[r2SCAN+rVV10] ferrous thiocyanate (C2/m): crystal density = 2.49 g cm⁻³, decomposition energy (negative if stable) = 365 meV atom⁻¹, cohesion energy = 5.05 eV/atom
[DFT (r2SCAN)] CuNi2Te4 (Fd-3m): crystal density = 7.28 g cm⁻³, decomposition energy (negative if stable) = 7 meV atom⁻¹, cohesion energy = 3.37 eV/atom, DOS at the Fermi level = 0.51 per eV per atom
[r2SCAN+U] Ca3Fe4V6O24 (P-1): crystal density = 3.46 g cm⁻³, decomposition energy (negative if stable) = 14 meV atom⁻¹
[DFT (r2SCAN)] titanium monochloride (Fm-3m): crystal density = 3.81 g cm⁻³, cohesion energy = 3.61 eV/atom, DOS at the Fermi level = 0.169 per eV per atom
[r2SCAN+rVV10] Sc4C3 (Pm-3m): crystal density = 3.57 g cm⁻³, cohesion energy = 6.16 eV/atom, DOS at the Fermi level = 0.533 per eV per atom
[DFT (r2SCAN)] LiPa3O8 (Pm-3m): crystal density = 9.13 g cm⁻³, decomposition energy (negative if stable) = -30 meV atom⁻¹, cohesion energy = 7.32 eV/atom
[r2SCAN0] Ba8HfZr7O24 (Pm-3m): crystal density = 6.53 g cm⁻³, decomposition energy (negative if stable) = 0 meV atom⁻¹
[hybrid DFT (HSE06)] Ba24Mn7SiO40 (I-4m2): crystal density = 5.83 g cm⁻³, decomposition energy (negative if stable) = 35 meV atom⁻¹
[DFT (r2SCAN)] HfVSi (P4/nmm): crystal density = 9.01 g cm⁻³, decomposition energy (negative if stable) = -86 meV atom⁻¹, cohesion energy = 6.04 eV/atom, DOS at the Fermi level = 0.39 per eV per atom
[DFT (r2SCAN)] Y3Se4 (I4/mmm): crystal density = 5.17 g cm⁻³, decomposition energy (negative if stable) = 40 meV atom⁻¹, cohesion energy = 5.35 eV/atom, DOS at the Fermi level = 0.25 per eV per atom
[DFT (r2SCAN)] Ge2BSb (I-42d): crystal density = 5.72 g cm⁻³, decomposition energy (negative if stable) = 183 meV atom⁻¹, cohesion energy = 3.93 eV/atom
[DFT (r2SCAN)] NdNi4Si (Cmmm): crystal density = 8.16 g cm⁻³, decomposition energy (negative if stable) = -37 meV atom⁻¹, DOS at the Fermi level = 0.64 per eV per atom
[DFT (r2SCAN)] La3NiIr2 (Cmcm): crystal density = 10.02 g cm⁻³, decomposition energy (negative if stable) = 23 meV atom⁻¹, cohesion energy = 5.74 eV/atom, DOS at the Fermi level = 0.50 per eV per atom
[r2SCAN+D4] hcp thulium (P63/mmc), non-spin-polarized: crystal density = 9.32 g cm⁻³, DOS at the Fermi level = 1.602 per eV per atom; vs measured: Tm (hcp, P63/mmc): density 9.35 g/cm³
[r2SCAN+rVV10] Y3ThBi4 (Cmmm): crystal density = 8.71 g cm⁻³, decomposition energy (negative if stable) = 2 meV atom⁻¹, cohesion energy = 4.75 eV/atom, DOS at the Fermi level = 0.29 per eV per atom
[DFT (r2SCAN)] CdZn4O5 (I-4m2): crystal density = 5.97 g cm⁻³, decomposition energy (negative if stable) = 37 meV atom⁻¹, cohesion energy = 3.61 eV/atom
[DFT (r2SCAN)] TaGe2 (P6222): crystal density = 11.26 g cm⁻³, decomposition energy (negative if stable) = 26 meV atom⁻¹, cohesion energy = 5.44 eV/atom, DOS at the Fermi level = 0.39 per eV per atom; vs measured: density 11.392 g/cm³ (CrSi2 type, X-ray density)
[DFT (r2SCAN)] Pt5ZnAl2 (Pbam): crystal density = 15.72 g cm⁻³, decomposition energy (negative if stable) = 12 meV atom⁻¹, cohesion energy = 5.44 eV/atom, DOS at the Fermi level = 0.20 per eV per atom
[r2SCAN+U+rVV10] Na2Ni3O5 (P-1): crystal density = 5.29 g cm⁻³, decomposition energy (negative if stable) = 10 meV atom⁻¹
[r2SCAN+U] Pb3Fe2Te2O12 (Cc): crystal density = 7.60 g cm⁻³, decomposition energy (negative if stable) = -10 meV atom⁻¹
[DFT (r2SCAN)] Pd2Te (Cmc21): crystal density = 10.14 g cm⁻³, decomposition energy (negative if stable) = 63 meV atom⁻¹, cohesion energy = 3.77 eV/atom, DOS at the Fermi level = 0.48 per eV per atom
[r2SCAN+rVV10] Y2(CN2)NBr (Cmmm): crystal density = 4.64 g cm⁻³, decomposition energy (negative if stable) = -30 meV atom⁻¹, cohesion energy = 6.14 eV/atom
[r2SCAN+rVV10] L12 ScIr3 (Pm-3m): crystal density = 17.32 g cm⁻³, decomposition energy (negative if stable) = -1 meV atom⁻¹, cohesion energy = 7.40 eV/atom, DOS at the Fermi level = 1.06 per eV per atom
[r2SCAN+rVV10] Sr8P5F (I-4): crystal density = 3.78 g cm⁻³, decomposition energy (negative if stable) = 49 meV atom⁻¹, cohesion energy = 4.00 eV/atom